Simulation summary

Crystal & Theory & Remark & Reaction energy with each species adsorbed separately [eV] \\
\hline
CHCHCHC* → CHCHC* + CH* on TiSi(210) (Si-term., b < c < a) & optB88-vdW//rev-vdW-DF2 & not checked against measurements & 0.54 \\